DFT (LDA) predicts that TiCoNiSi6 [I4mm] has a c33 of 245.9 GPa and a c44 of 115.8 GPa.

DFT-PBE predicts that AlVC₂ [No. 156] has a c33 of 188.8 GPa and a c44 of 67.87 GPa.

DFT-PBE predicts that TaNb₅N₆ [No. 189] has a c33 of 770.8 GPa, a c44 of 217.4 GPa, a VRH Poisson's ratio of 0.220, a polycrystalline P-wave velocity of 8.125 km/s, a polycrystalline shear wave velocity of 4.871 km/s and a Debye characteristic temperature from elastic data of 722.7 K.

DFT-PBE predicts that InGaS₃ [No. 155] has a c33 of 123.1 GPa and a c44 of 18.79 GPa.

rev-vdW-DF2 predicts that TaWS₄ [No. 187] has a c33 of 56.95 GPa, a c44 of 12.14 GPa and a VRH Poisson's ratio of 0.247.

DFT-PBEsol predicts that LiInO₂ [No. 166] has a c33 of 143.5 GPa, a c44 of 32.06 GPa, a VRH Poisson's ratio of 0.300, a polycrystalline P-wave velocity of 5.298 km/s, a polycrystalline shear wave velocity of 2.831 km/s and a Debye characteristic temperature from elastic data of 424.8 K.

DFT-PBEsol gives ThAl₃ [No. 194] a c33 of 157.2 GPa, a c44 of 75.29 GPa, a maximum phonon frequency at Γ (simulation cell) of 317.6 cm⁻¹, a VRH Poisson's ratio of 0.291, a polycrystalline P-wave velocity of 4.885 km/s and a polycrystalline shear wave velocity of 2.651 km/s.

DFT-PBE gives Fe₂Co₃Al [No. 123] a c33 of 267.8 GPa, a c44 of 132.9 GPa and a largest local spin magnetic moment μ_spin of 2.783 μB.

DFT-PBEsol predicts that In3PSb2 [P3m1] has a c33 of 90.56 GPa and a c44 of 20.04 GPa.

DFT-PBEsol predicts that NaBiO₃ [No. 167] has a c33 of 152.3 GPa, a c44 of 41.50 GPa, a maximum phonon frequency at Γ (simulation cell) of 635.1 cm⁻¹, a VRH Poisson's ratio of 0.308, a polycrystalline P-wave velocity of 4.865 km/s and a polycrystalline shear wave velocity of 2.563 km/s.

DFT-PBEsol predicts that CoAuAgGa [No. 99] has a c33 of 161.7 GPa, a c44 of 62.25 GPa, a VRH Poisson's ratio of 0.370, a polycrystalline P-wave velocity of 4.039 km/s, a polycrystalline shear wave velocity of 1.835 km/s and a Debye characteristic temperature from elastic data of 252.4 K.

DFT-PBEsol predicts that CdAlGaSe₄ [No. 82] has a c33 of 51.77 GPa, a c44 of 30.27 GPa, a maximum phonon frequency at Γ (simulation cell) of 359.4 cm⁻¹, a ΔE_mix vs. I4̄ CdGa₂Se₄ and I4̄ CdAl₂Se₄ of 0.281 meV/atom, a VRH Poisson's ratio of 0.267 and a polycrystalline P-wave velocity of 3.601 km/s.

DFT-r2SCAN gives La3Te2S [I4/mmm] a c33 of 114.5 GPa, a c44 of 17.55 GPa, a maximum phonon frequency at Γ (simulation cell) of 284.7 cm⁻¹, a VRH Poisson's ratio of 0.291, a polycrystalline P-wave velocity of 4.016 km/s and a polycrystalline shear wave velocity of 2.180 km/s.

DFT-PBEsol predicts that BeSiP₂ [No. 160] has a c33 of 192.1 GPa and a c44 of 61.65 GPa.

DFT-PBE predicts that TiNbAlC [No. 187] has a c33 of 278.4 GPa, a c44 of 125.5 GPa, a VRH Poisson's ratio of 0.210, a polycrystalline P-wave velocity of 7.749 km/s, a polycrystalline shear wave velocity of 4.692 km/s and a Debye characteristic temperature from elastic data of 637.0 K.

DFT-PBE gives TaW₂MoN₄ [No. 156] a c33 of 732.9 GPa and a c44 of 213.5 GPa.

GFN1-xTB (tight binding) gives ZrMoS₄ [No. 187] (remark: doubtful: it relaxed to a cell whose proportions differ from the given one's by over 8%) a c33 of 75.89 GPa and a c44 of 7.28 GPa.

DFT-r2SCAN predicts that Be₅Hf [No. 191] has a c33 of 298.3 GPa, a c44 of 175.2 GPa, a VRH Poisson's ratio of 0.133, a polycrystalline P-wave velocity of 7.096 km/s, a polycrystalline shear wave velocity of 4.616 km/s and a Debye characteristic temperature from elastic data of 696.7 K.

GFN1-xTB (tight binding) predicts that WTiMoS₆ [No. 156] (remark: doubtful: it relaxed to a cell whose proportions differ from the given one's by over 8%) has a c33 of 77.20 GPa, a c44 of 7.10 GPa and a VRH Poisson's ratio of 0.305.

DFT-PBE predicts that InAlPSb [No. 156] has a c33 of 111.7 GPa and a c44 of 21.60 GPa.

DFT-PBE gives AgCuAl₂O₄ [No. 187] a c33 of 480.2 GPa and a c44 of 26.01 GPa.

DFT-PBE predicts that InAlS₃ [No. 155] has a c33 of 135.1 GPa, a c44 of 28.22 GPa, a maximum phonon frequency at Γ (simulation cell) of 351.6 cm⁻¹, a VRH Poisson's ratio of 0.322, a polycrystalline P-wave velocity of 5.702 km/s and a polycrystalline shear wave velocity of 2.924 km/s.

GFN1-xTB (tight binding) predicts that SnSi₅C₄Ge₂ [No. 156] has a c33 of 284.8 GPa and a c44 of 32.43 GPa.

DFT-PBEsol predicts that TiVRuC [No. 164] has a c33 of 452.3 GPa and a c44 of 31.55 GPa.

DFT-PBE gives RuNiSi4 [P4/mmm] a c33 of 207.2 GPa, a c44 of 64.63 GPa, a VRH Poisson's ratio of 0.374, a polycrystalline P-wave velocity of 6.368 km/s, a polycrystalline shear wave velocity of 2.860 km/s and a Debye characteristic temperature from elastic data of 395.9 K.

PBE+D3(BJ) predicts that TiSnS₂Se₂ [No. 156] has a c33 of 39.61 GPa and a c44 of 9.98 GPa.

DFT-PBEsol predicts that BiNbO₄ [No. 141] has a c33 of 239.6 GPa, a c44 of 25.78 GPa, a maximum phonon frequency at Γ (simulation cell) of 865.8 cm⁻¹, a VRH Poisson's ratio of 0.373, a polycrystalline P-wave velocity of 5.069 km/s and a polycrystalline shear wave velocity of 2.281 km/s.

DFT-r2SCAN gives Mg3ZnIn2 [P-62m] a c33 of 92.82 GPa, a c44 of 9.35 GPa, a VRH Poisson's ratio of 0.372, a polycrystalline P-wave velocity of 3.697 km/s, a polycrystalline shear wave velocity of 1.668 km/s and a Debye characteristic temperature from elastic data of 200.7 K.

DFT-PBE predicts that MoSi₃C₄ [No. 156] has a c33 of 493.4 GPa, a c44 of 108.5 GPa, a VRH Poisson's ratio of 0.229, a polycrystalline P-wave velocity of 9.709 km/s, a polycrystalline shear wave velocity of 5.754 km/s and a Debye characteristic temperature from elastic data of 850.7 K.

DFT-PBE gives HfZrTiGeO₈ [No. 82] a c33 of 288.1 GPa, a c44 of 36.74 GPa, a maximum phonon frequency at Γ (simulation cell) of 748.7 cm⁻¹, a ΔE_mix vs. I4̄ HfZrGe₂O₈ and I4̄ HfZrTi₂O₈ of -8.658 meV/atom, a VRH Poisson's ratio of 0.378 and a polycrystalline P-wave velocity of 6.423 km/s.

DFT-PBE gives GaAlAsSb [No. 156] a c33 of 119.7 GPa and a c44 of 26.69 GPa.

DFT-PBEsol gives In5P3Sb2 [R3m] a c33 of 102.2 GPa, a c44 of 21.99 GPa, a VRH Poisson's ratio of 0.302 and an empirically estimated Vickers hardness of 3.714 GPa.